First-principles data

[r2SCAN+U] ScMoO3 (R3c), (0001) surface (remark: may be polar): surface energy = 1.70 J/m²
[HSE06] Cs2K2PtC2I2 (C2/m): computed band gap = 1.72 eV
[r²SCAN] Co2Pd3Be4 (I4/mmm): energy of formation = -0.42 eV per atom
[r2SCAN+rVV10] Zn3SnO5 (Pmc21): net moment = 0.00 μB per atom